At the r2SCAN+rVV10 level, a (0001)-oriented surface of Bi2S (bismuth sulfide) in P-3m1 (another termination) shows a surface energy of 0.25 J/m2.

According to DFT (r2SCAN), a (100)-oriented surface of La2Te3O12 in C2/c (remark: perhaps lowered by a distortion) has a surface energy of 0.73 J/m2.

At the DFT (r2SCAN) level, a (010)-oriented surface of NaMoO3 (sodium molybdenum oxide) in Cmcm shows a surface energy of 0.41 J/m2.

At the DFT (r2SCAN) level, the (113) surface of NbGaGe in Fdd2 shows a surface energy of 1.74 J/m2.

At the DFT (r2SCAN) level, the (100) surface of SrAcAlTiO6 in F-43m (remark: may be polar) shows a surface energy of 1.62 J/m2.

At the r2SCAN+rVV10 level, a (01-12)-oriented surface of Zn2InS4 (zinc indium sulfide) in R-3m shows a surface energy of 0.34 J/m2.

According to DFT (r2SCAN), a (110)-oriented surface of GaSi23 (gallium silicide) in Pm-3n (remark: perhaps lowered by a distortion) has a surface energy of 1.12 J/m2.

At the DFT (r2SCAN) level, a (001)-oriented surface of SmRu2Ge2 (samarium ruthenium germanide) in I4/mmm shows a surface energy of 1.27 J/m2.

According to r2SCAN+rVV10, a (100)-oriented surface of LiBi4S7 (lithium bismuth sulfide) in C2/m has a surface energy of 0.32 J/m2.

At the r2SCAN+rVV10 level, a (110)-oriented surface of HgZn4BeTe6 (mercury zinc beryllium telluride) in P-421m shows a surface energy of 0.42 J/m2.

According to DFT (r2SCAN), a (0001)-oriented surface of Sr3SnTe4 (strontium tin telluride) in R-3m has a surface energy of 0.25 J/m2.

At the DFT (r2SCAN) level, a (201)-oriented surface of Mg2NiRhSb2 (magnesium nickel rhodium antimonide) in P-4m2 (spin-paired calculation) shows a surface energy of 1.08 J/m2.